Simulation summary

Within r2SCAN+rVV10, against HSE06's band edges, interstitial hydrogen (H_i) in spinel MgSc2Se4 is found to have an ionisation energy of the defect's deepest level with respect to the closer band edge of 0.54 eV, a donor ionization energy of 0.54 eV, an acceptor ionization energy of 1.47 eV and a ΔE_form(H_i, q = +1) at the VBM of 0.63 eV.
Within a hydrogen-like model (on r2SCAN+rVV10's band mass), a magnesium substitutional on scandium (MgSc) in BaSc2Te4 [Pnma, no. 62] (remark: a hydrogen-like estimate) is found to have an ionisation energy of the defect's deepest level with respect to the closer band edge of 0.02 eV and an acceptor ionization energy of 0.02 eV.
B on Si's site in Sn2GeSi [I-42d] was studied in a hydrogen-like model (on r2SCAN's band mass) (remark: a hydrogen-like estimate), where its ionisation energy of the defect's deepest level with respect to the closer band edge equals 0.02 eV and its ionisation energy of the B acceptor (EA − E_VBM) equals 0.02 eV.
Interstitial H in Cs3InAs2 [Ibam] was studied in r2SCAN+rVV10, against HSE06's band edges, where its ionisation energy of the defect's deepest level with respect to the closer band edge equals 0.33 eV, its donor ionization energy equals 0.33 eV, its acceptor ionization energy equals 0.85 eV and its ΔE_form(H_i, q = +1) at the VBM equals 0.25 eV.
Interstitial aluminum (Al_i) in BiNbO4 [Pnna, no. 52] was studied in r2SCAN, against HSE06's band edges, where its ionisation energy of the defect's deepest level with respect to the closer band edge equals 0.72 eV.
Within r2SCAN+rVV10, against HSE06's band edges, a phosphorus substitutional on sulfur (PS) in Ca(SCN)2 [C2/c, no. 15] is found to have an ionisation energy of the defect's deepest level with respect to the closer band edge of 2.18 eV, a donor ionization energy of 3.54 eV and a depth of the impurity acceptor level above the top of the valence band of 2.18 eV.
An arsenic substitutional on selenium (AsSe) in ordered CuAlSe1.5S0.5 [C2, no. 5] was studied in r2SCAN, against HSE06's band edges, where its ionisation energy of the defect's deepest level with respect to the closer band edge equals 1.06 eV and its depth of the impurity acceptor level above the top of the valence band equals 1.06 eV.
Interstitial aluminum (Al_i) in In4GeSe4 [Pa-3, no. 205] was studied in r2SCAN, against HSE06's band edges, where its ionisation energy of the defect's deepest level with respect to the closer band edge equals 0.24 eV.